| compound | symmetry | system | functional | remark | result |
|---|---|---|---|---|---|
| Hf3TiSe8 | C2/m | 2D sheet, thickness 1 layer | PBE+D3(BJ) | - | mean distance to the closest neighbouring atom 2.626 Å; thickness d from the bottommost to the topmost atom 3.230 Å; lattice constant a 3.681 Å; lattice constant b 12.73 Å |
| RuNiSi2 | Pmn21 | (010) surface, t_film = 5.5 Å | DFT-PBE | - | mean distance to the closest neighbouring atom 2.331 Å; film thickness (nucleus to nucleus) 4.514 Å; minimum nearest-neighbour distance 2.306 Å |
| Mn2SiGe | P21 | (100) surface, 4.6 Å film | DFT-PBEsol | - | mean distance to the closest neighbouring atom 2.381 Å; film thickness (nucleus to nucleus) 3.258 Å; minimum nearest-neighbour distance 2.332 Å |
| FeB-type TiSi | Pnma | (100) surface, t_film = 6.5 Å | DFT-PBE | - | mean distance to the closest neighbouring atom 2.448 Å; film thickness (nucleus to nucleus) 4.841 Å; minimum nearest-neighbour distance 2.382 Å |
| PdSeS | Pca21 | (100) surface, t_film = 11.5 Å | DFT-PBEsol | - | mean distance to the closest neighbouring atom 2.277 Å; film thickness (nucleus to nucleus) 10.36 Å; minimum nearest-neighbour distance 2.225 Å |
| HfZrC2 | P4/nmm | (100) surface, t_film = 4.9 Å | DFT-PBEsol | - | mean distance to the closest neighbouring atom 2.259 Å; film thickness (nucleus to nucleus) 3.181 Å; minimum nearest-neighbour distance 2.229 Å |
| In5GaSe4S2 | Cm | 2D sheet, N = 2 layers | PBE+D3(BJ) | - | mean distance to the closest neighbouring atom 2.550 Å; thickness d from the bottommost to the topmost atom 13.73 Å; mean interlayer d-spacing 8.221 Å |
| SbVTe4 | Pmn21 | (100) surface, 3.6 Å film | DFT-PBEsol | - | mean distance to the closest neighbouring atom 2.531 Å; film thickness (nucleus to nucleus) 5.722 Å; minimum nearest-neighbour distance 2.459 Å |
| fcc Rh | - | (001) surface, t_film = 5.7 Å | DFT-PBE | - | mean distance to the closest neighbouring atom 2.654 Å; film thickness (nucleus to nucleus) 3.676 Å; minimum nearest-neighbour distance 2.654 Å |
| MnP-type PtGe | Pnma | (001) surface, t_film = 12.2 Å | DFT-PBEsol | - | mean distance to the closest neighbouring atom 2.482 Å; film thickness (nucleus to nucleus) 11.29 Å; minimum nearest-neighbour distance 2.443 Å |
| Ga3Te2S | - | 2D sheet | DFT-PBEsol | - | mean distance to the closest neighbouring atom 2.465 Å; thickness d from the bottommost to the topmost atom 5.563 Å; lattice constant a 3.923 Å; lattice constant b 22.66 Å; mean interatomic distance between sulfur and its 3 nearest neighbouring atoms 2.388 Å |
| WVO4 | Cmmm | (100) surface, t_film = 6.6 Å | DFT-PBE | - | mean distance to the closest neighbouring atom 1.872 Å; film thickness (nucleus to nucleus) 6.268 Å; minimum nearest-neighbour distance 1.762 Å |
| Ta3Ge4Si2 | C2 | (001) surface, t_film = 13.4 Å | DFT-PBEsol | - | mean distance to the closest neighbouring atom 2.590 Å; film thickness (nucleus to nucleus) 11.68 Å; minimum nearest-neighbour distance 2.556 Å |
| galena (PbS) | - | (110) surface, t_film = 6.4 Å | DFT-PBE | - | mean distance to the closest neighbouring atom 2.919 Å; film thickness (nucleus to nucleus) 4.011 Å; minimum nearest-neighbour distance 2.919 Å |
| Ta2NbGe3Si3 | C2 | (001) surface, 20.1 Å film | DFT-PBE | - | mean distance to the closest neighbouring atom 2.611 Å; film thickness (nucleus to nucleus) 18.39 Å; minimum nearest-neighbour distance 2.530 Å |
| Au3CuSn4 | C2/m | (100) surface, t_film = 5.4 Å | DFT-PBEsol | - | mean distance to the closest neighbouring atom 2.658 Å; film thickness (nucleus to nucleus) 5.106 Å; minimum nearest-neighbour distance 2.554 Å |
| Ta2PdSe6 | C2/m | sheet, 1 layer | PBE+D3(BJ) | - | mean distance to the closest neighbouring atom 2.536 Å; thickness d from the bottommost to the topmost atom 3.942 Å; lattice constant a 3.360 Å; lattice constant b 18.86 Å |
| B2 NiMn | Pm-3m | (110) surface, t_film = 8.3 Å | DFT-PBE | - | mean distance to the closest neighbouring atom 2.474 Å; film thickness (nucleus to nucleus) 6.306 Å; minimum nearest-neighbour distance 2.417 Å |
| CrFeAs2 | Pmc21 | (010) surface, t_film = 12.1 Å | DFT-PBEsol | - | mean distance to the closest neighbouring atom 2.323 Å; film thickness (nucleus to nucleus) 10.73 Å; minimum nearest-neighbour distance 2.254 Å |
| HfReS2Te2 | Imm2 | (110) surface, 15.8 Å film | DFT-PBE | - | mean distance to the closest neighbouring atom 2.528 Å; film thickness (nucleus to nucleus) 15.16 Å; minimum nearest-neighbour distance 2.343 Å |
| MoSeTe | P63mc | 2D sheet, thickness 1 layer | rev-vdW-DF2 | - | mean distance to the closest neighbouring atom 2.608 Å; thickness d from the bottommost to the topmost atom 3.493 Å; lattice constant a 3.415 Å |
| AuTl2 | I4/mcm | (101) surface, t_film = 8.9 Å | DFT-PBEsol | - | mean distance to the closest neighbouring atom 2.882 Å; film thickness (nucleus to nucleus) 7.611 Å; minimum nearest-neighbour distance 2.790 Å |
| AuScO2 | P63/mmc | (10-10) surface, 5.6 Å film | DFT-PBEsol | - | mean distance to the closest neighbouring atom 2.009 Å; film thickness (nucleus to nucleus) 4.564 Å; minimum nearest-neighbour distance 1.989 Å |
| HfZrO4 | Pc | (010) surface, t_film = 15.1 Å | DFT-PBEsol | - | mean distance to the closest neighbouring atom 2.055 Å; film thickness (nucleus to nucleus) 14.27 Å; minimum nearest-neighbour distance 1.956 Å |
| rhombohedral Al4C3 | R-3m | (10-11) surface, 8.7 Å film | DFT-PBE | - | mean distance to the closest neighbouring atom 1.957 Å; film thickness (nucleus to nucleus) 6.995 Å; minimum nearest-neighbour distance 1.889 Å |
| Mo3WSe6Te2 | - | sheet | DFT-r2SCAN | - | mean distance to the closest neighbouring atom 2.564 Å; thickness d from the bottommost to the topmost atom 3.529 Å; lattice constant a 6.754 Å; lattice constant b 11.69 Å; mean interatomic distance between tungsten and its 6 nearest neighbouring atoms 2.568 Å; mean interatomic distance between molybdenum and its 6 nearest neighbouring atoms 2.587 Å |
| orthorhombic FeTe2 | - | (110) surface, t_film = 11.9 Å | DFT-PBEsol | doubtful | mean distance to the closest neighbouring atom 2.496 Å; film thickness (nucleus to nucleus) 11.02 Å; minimum nearest-neighbour distance 2.413 Å |
| CoIrCl6 | C2 | 2D sheet, N = 2 layers | rev-vdW-DF2 | - | mean distance to the closest neighbouring atom 2.269 Å; thickness d from the bottommost to the topmost atom 8.220 Å; mean interlayer d-spacing 5.648 Å |
| Pt2PBr | R3m | 2D sheet, N = 3 layers | PBE+D3(BJ) | - | mean distance to the closest neighbouring atom 2.457 Å; thickness d from the bottommost to the topmost atom 16.49 Å; mean interlayer d-spacing 6.439 Å |
| AuCuSn2 | P-3m1 | (10-10) surface, t_film = 11.0 Å | DFT-PBEsol | - | mean distance to the closest neighbouring atom 2.642 Å; film thickness (nucleus to nucleus) 9.399 Å; minimum nearest-neighbour distance 2.612 Å |
| PtAg3 | Pm-3m | (111) surface, t_film = 9.3 Å | DFT-PBEsol | - | mean distance to the closest neighbouring atom 2.796 Å; film thickness (nucleus to nucleus) 6.991 Å; minimum nearest-neighbour distance 2.766 Å |
| Mg3Sc | - | (111) slab, ~8 Å thick, outermost Mg replaced by Pt | DFT-PBEsol | - | mean distance to the closest neighbouring atom 2.735 Å; thickness d from the bottommost to the topmost atom 4.976 Å; distance from a substituted site to the nearest host atom in the film 2.638 Å |